DFT results

| crystal | system | functional | remark | elastic momentum-transfer cross section Q_m at 100 eV [Å²] |
|---|---|---|---|---|
| an isolated pair of neutral N and Ta atoms | lowest electronic state found, classical scattering by the repulsive part of the potential, by centre-of-mass energy | scalar-relativistic CCSD(T) | not checked against measurements | 2.63 |